{"formula": "Cd₂Mg₄S₅Se", "sg": "R3m", "xc": "HSE", "lowest q = 0 optical phonon frequency ν_opt (minus sign if imaginary) [cm^-1]": 30.50}
{"formula": "La₄O", "sg": "Pm3̄m", "case": "(110) in-plane biaxial strain of -2.4%, no out-of-plane cell relaxation", "xc": "HISS", "remark": "without LO-TO splitting", "maximum zone-center phonon frequency (no LO-TO splitting) [cm^-1]": 276}
{"formula": "KCd₂InSe₄", "sg": "I4̄2m", "xc": "r²SCAN+D3(BJ)-ATM", "remark": "doubtful: it relaxed to a cell whose proportions differ from the given one's by over 8%", "atomic volume [Å^3/atom]": 29.5}
{"formula": "Rb2BaCd2O4", "sg": "C2/m", "xc": "GGA-PBEsol", "Voigt–Reuss–Hill shear modulus [GPa]": 21.25, "modulus of elasticity (Hill average) [GPa]": 55.06, "Poisson's ratio (Voigt–Reuss–Hill average)": 0.295, "speed of sound (longitudinal, polycrystalline) [km s⁻¹]": 3.708, "shear sound speed (polycrystalline) [km s⁻¹]": 1.998}
{"formula": "GaAl2N3", "sg": "I4/mmm", "case": "-2.4% biaxial strain in the (001) plane", "xc": "r²SCAN", "atomic volume [Å^3/atom]": 8.4}
{"formula": "K2FCl", "sg": "R-3m", "xc": "M06-2X", "theoretical band gap [eV]": 8.16}
{"formula": "TaNb₂Mo", "sg": "Immm", "xc": "r²SCAN", "atomic volume [Å^3/atom]": 17.3}
{"formula": "Ti₂Cu₃Ag", "sg": "P6̄m2", "xc": "EAM (force field)", "shear sound speed (polycrystalline) [km s⁻¹]": 2.128, "ΘD (elastic) [K]": 288.3}